DFT results

## cubic Cd2V2O7 (space group Fd-3m)
r2SCAN+rVV10 results
net spin moment: 0.00 μB/atom

## half-Heusler ZrNiSn (space group F-43m)
r²SCAN results
net spin moment: 0.00 μB/atom

## ScAlO3 perovskite
r²SCAN results
net spin moment: 0.00 μB/atom

## rhombohedral Ca2Cd2ZnO5 (space group R-3m)
r²SCAN results
net spin moment: 0.00 μB/atom

## hexagonal YAl3C3 (space group P6_3/mmc)
r²SCAN results
net spin moment: 0.00 μB/atom

## tetragonal CsNa2BN2 (space group I4/mmm)
r²SCAN results
net spin moment: 0.00 μB/atom

## hexagonal YNi2Ir3 (space group P6/mmm)
r²SCAN results
net spin moment: 0.00 μB/atom

## hexagonal BaCu2 (space group P6/mmm)
PBE results
net spin moment: 0.00 μB/atom